DFT results

Ti–V_O pair (threefold O site) in HfO2 at Δμ(O) = −3.7 eV by HSE06 hybrid DFT → E_relax for the first trapped electron 1.05 eV, photoionization energy of the first trapped electron 3.53 eV, binding energy E_bind 0.527 eV